BCl$_{3}$ on amorphous SiO$_{2}$ with 4.1 Si-CH$_{3}$ groups/nm², molecularly adsorbed at 0.69 per nm² by rev-vdW-DF2//r2SCAN+rVV10 (remark: not checked against measurements; one small patch, and a learned potential made the glass; at best metastable, as a reacted form is lower in r2SCAN+rVV10) -> adsorption energy (negative if bound) -0.40 eV